| crystal | symmetry | method | result |
|---|---|---|---|
| NbAlCa2O6 | I4/m | r2SCAN | hole effective mass m_h* in the (001) plane 3.0 mₑ; effective mass of holes in the c direction 1.2 mₑ |
| Ba3Mo2O18P4 | P-1 | r2SCAN+U | hole mass along the a-axis 4.8 mₑ |
| C12H12Br2N4O3 | P21 | r2SCAN+rVV10 | m_h* along b 8.4 mₑ; hole mass along the a-axis 23 mₑ |
| AmCuBa2O6 | I4/mmm | r2SCAN | hole effective mass m_h* in the (001) plane 8.0 mₑ |
| YEuSi2O7 | C2 | r2SCAN | m_h* along b 3.4 mₑ; effective mass of holes in a direction inclined at 15° to [101] 5.6 mₑ; effective mass of holes in a direction inclined at 7° to [10−1] 27 mₑ |
| (H3O)LiSO4 | Pna21 | r2SCAN | effective mass of holes in the c direction 3.8 mₑ |
| chlorine (Cl) | Cmce | r2SCAN+rVV10 | m_h* along b 2.2 mₑ; hole mass along the a-axis 4.6 mₑ; effective mass of holes in the c direction 4.8 mₑ |
| C12OBr10 | P-1 | r2SCAN+rVV10 | m* of holes at 7° from the a-axis 2.7 mₑ; effective mass of holes in a direction inclined at 15° to [01−1] 9.5 mₑ; effective mass of holes in a direction inclined at 18° to [1−1−1] 16 mₑ |
| rubidium chromate (Rb2CrO4) | Pnma | r2SCAN | hole mass along the a-axis 7.0 mₑ; m_h* along b 12 mₑ; effective mass of holes in the c direction 18 mₑ |
| MgNiSiO4 | Pnma | r2SCAN+U | m_h* along b 3.7 mₑ; hole mass along the a-axis 17 mₑ |
| C14H12CdN4O5S2 | C2/c | r2SCAN+rVV10 | effective mass of holes in the c direction 12 mₑ; m_h* along b 16 mₑ |
| LiSrN | P42/mmc | r2SCAN | hole effective mass m_h* in the (001) plane 2.9 mₑ; effective mass of holes in the c direction 0.87 mₑ |
| Ba2AsN2 | C2/m | r2SCAN+rVV10 | effective hole mass along a direction tilted 10° from the c axis 1.1 mₑ; hole effective mass m_h* at 10° from the (100) normal 1.9 mₑ; m_h* along b 2.1 mₑ |
| KAlN4H8 | C2221 | r2SCAN | effective mass of holes in the c direction 2.7 mₑ; m_h* along b 4.3 mₑ; hole mass along the a-axis 5.6 mₑ |
| antimony(III) oxyfluoride (SbOF) | P21/c | r2SCAN+rVV10 | hole effective mass at 9° from the normal to the ab plane 1.1 mₑ; m_h* along b 2.4 mₑ; m* of holes at 9° from the a-axis 6.1 mₑ |
| InAg2CsCl6 | R3 | r2SCAN+rVV10 | hole effective mass m_h* in the (001) plane 3.8 mₑ; effective mass of holes in the c direction 1.7 mₑ |
| PuPO4F | Pnma | r2SCAN | m_h* along b 1.2 mₑ; effective mass of holes in the c direction 6.2 mₑ; hole mass along the a-axis 9.2 mₑ |
| PtGeSeS2 | C2/m | r2SCAN+rVV10 | hole effective mass m_h* at 14° from the (100) normal 0.63 mₑ; m_h* along b 0.99 mₑ; effective hole mass along a direction tilted 14° from the c axis 1.3 mₑ |
| C2H2F3KO4S | P21/c | r2SCAN+rVV10 | effective mass of holes in the c direction 6.7 mₑ; m_h* along b 32 mₑ |
| MoCu2O4 | Fddd | r2SCAN | effective mass of holes in the c direction 5.3 mₑ; m_h* along b 6.0 mₑ; hole mass along the a-axis 9.1 mₑ |
| cesium tetrathiomolybdate (Cs2MoS4) | Pnma | r2SCAN+rVV10 | m_h* along b 1.6 mₑ; effective mass of holes in the c direction 2.5 mₑ; hole mass along the a-axis 7.7 mₑ |
| C13H15NO2 | P-1 | r2SCAN+rVV10 | effective hole mass along a direction 21 degrees from the crystallographic b axis 9.8 mₑ; effective mass of holes in a direction inclined at 3° to [1−11] 25 mₑ |
| Mg4FrSb3 | P4/mmm | r2SCAN+rVV10 | hole effective mass m_h* in the (001) plane 1.4 mₑ; effective mass of holes in the c direction 0.69 mₑ |
| Tl2MnBr4Cl2 | I4/mmm | r2SCAN+U+rVV10 | hole effective mass m_h* in the (001) plane 0.69 mₑ |